| Compound | Symmetry | Method | Result |
|---|---|---|---|
| Fe3NiSi4 | R3 | r²SCAN | volume 10.8 Å³/atom |
| MgZnO2 | I-42d | r²SCAN | distance to the next valence band 0.00 eV |